Calculated properties

Q: What does DFT (r2SCAN) give for tetragonal Hf2TiTaN (P4/mmm)?
A: The magnitude of the Ti quadrupole coupling constant is 45.0 MHz, the Ti NQR frequency ν_NQR (highest line) is 9.64 MHz, the V_zz(Ta) is 4.06 ×10²¹ V/m², the asymmetry parameter of the electric field gradient at Ta is 0.00, the magnitude of the Ta quadrupole coupling constant is 311 MHz and the Ta NQR frequency ν_NQR (highest line) is 66.6 MHz.

Q: What does r2SCAN+U give for Ba2CeFeO6 (Fm-3m)?
A: The imaginary dielectric function ε_2 (interband only) at 3 eV is 3.3 and the imaginary dielectric function ε_2 (interband only) at 5 eV is 2.1.

Q: What does DFT (r2SCAN) give for orthorhombic Y4Si7 (Pmm2)?
A: The L* value is 78, the color coordinate a* is 2, the yellowness (b*) is 1 and the CIELAB chroma C* is 3.

Task: estimate the DFT (r2SCAN) result for SbO2 (Pnna).
Answer: shortest Sb–O distance 1.95 angstrom